Computed values

tetragonal Mg4VO5 (No. 87), start: r²SCAN
functional: spin-polarised G₀W₀@r²SCAN
energy of the lowest unoccupied d state above the CBM (G0W0 from r2SCAN): 1.60 eV